AM05 gives Ba substituting for K (9-fold site) in K3Ni2F7 [I4/mmm] (1 in 6) (remark: not the ground state) a substitution energy of -2.57 eV. r2SCAN gives a substitutional Sb impurity at the Bi site (Sb(Bi)) in BiBO₃ [#14] (1 in every 8 substituted) a substitution energy of 0.21 eV. r2SCAN gives Br substituting for O in RuO2 [Pa-3] (1 in 16) a substitution energy of 4.81 eV. r2SCAN gives Sc substituting for Zr in Zr2InN [P63/mmc] (1 in 16) a substitution energy of -0.39 eV. PBEsol gives a substitutional Mo impurity at the Ti site (Mo(Ti)) in TiNi₂ZnAl₄ [#139] (1 in every 4 substituted) (remark: doubtful: it relaxed to a cell whose proportions differ from the given one's by over 8%) a substitution energy of 0.38 eV. MACE-MPA-0 (machine-learned potential) predicts that a substitutional Pt impurity at the Rh site (Pt(Rh)) in ScRh₂Si₂ [#139] (1 in every 10 substituted) has a substitution energy of 0.17 eV. PET-OMat-S (machine-learned potential) predicts that Sb substituting for In in zinc-blende InAs [F-43m] (1 in 16) has a substitution energy of 1.33 eV. PBEsol predicts that a substitutional Hf impurity at the Nb site (Hf(Nb)) in Ta₅NbC₆ [#164] (1 in every 4 substituted) has a substitution energy of -0.87 eV. BEEF-vdW predicts that a substitutional Al impurity at the Mo site (Al(Mo)) in scheelite-type SrMoO₄ [#88] (1 in every 4 substituted) has a substitution energy of 4.98 eV. WC predicts that Li substituting for Zn (site 2 of 3) in CdZnSSe [Pmm2] (1 in 6) (remark: doubtful: it includes the strain energy of another functional's geometry) has a substitution energy of 0.20 eV. HSE06 predicts that a substitutional Cu impurity at the Hg site (Cu(Hg)) in AgHg₂GaTe₄ [#121] (1 in every 8 substituted) (remark: doubtful: it includes the strain energy of another functional's geometry) has a substitution energy of 0.66 eV. PBEsol gives a substitutional N impurity at the S site (N(S)) (site 3 of 3) in ordered CdS₀.₆Te₀.₄ [#8] (1 in every 9 substituted) a substitution energy of 3.31 eV. rVV10 gives a substitutional Te impurity at the S site (Te(S)) (next to 2 Sn and 1 Zr) in ZrTiSn₂S₈ [#10] (1 in every 16 substituted) a substitution energy of 0.94 eV. PBEsol gives As substituting for N (site 3 of 3) in Ga4Al2N5P [R3] (1 in 10) a substitution energy of 2.63 eV. LDA predicts that In substituting for Ge (site 2 of 2) in SnGe2SiSe8 [P2] (1 in 8) (remark: doubtful: it includes the strain energy of another functional's geometry) has a substitution energy of 0.38 eV. LDA gives a substitutional Sb impurity at the Mg site (Sb(Mg)) (site 1 of 2) in ordered Mg₀.₇₅Cd₀.₂₅O [#31] (1 in every 12 substituted) (remark: doubtful: it includes the strain energy of another functional's geometry) a substitution energy of 5.24 eV. r2SCAN-L predicts that a substitutional Rh impurity at the Ir site (Rh(Ir)) in Ir₂CuZn₅ [#139] (1 in every 8 substituted) (remark: doubtful: it includes the strain energy of another functional's geometry) has a substitution energy of -0.47 eV. HSE06 gives Y substituting for Sc in Sc2Mn2O7 [Fd-3m] (1 in 8) (remark: doubtful: it includes the strain energy of another functional's geometry) a substitution energy of -0.29 eV. r2SCAN gives a substitutional Co impurity at the As site (Co(As)) in Ni₅GaAs [#123] (1 in every 4 substituted) a substitution energy of 2.83 eV. r2SCAN+SOC gives a substitutional B impurity at the Si site (B(Si)) (site 10 of 10) in Sn₂Si₅ [#1] (1 in every 20 substituted) (remark: doubtful: it includes the strain energy of another functional's geometry) a substitution energy of 0.63 eV. mBEEF gives a substitutional Ga impurity at the Si site (Ga(Si)) (site 6 of 7) in ordered Si₀.₅Ge₀.₅ [#1] (1 in every 14 substituted) (remark: doubtful: it includes the strain energy of another functional's geometry) a substitution energy of 0.58 eV. r2SCAN+D3(BJ)-ATM predicts that Se substituting for As (8-fold site) in Nb4Rh5As5 [I-4] (1 in 15) has a substitution energy of 0.50 eV. PBEsol gives As substituting for P (site 3 of 5) in Mo8P5 [Pm] (1 in 10) a substitution energy of 1.31 eV. GAM predicts that a substitutional Sc impurity at the Ir site (Sc(Ir)) in A15 Mo₃Ir (1 in every 8 substituted) (remark: doubtful: it includes the strain energy of another functional's geometry) has a substitution energy of 1.21 eV.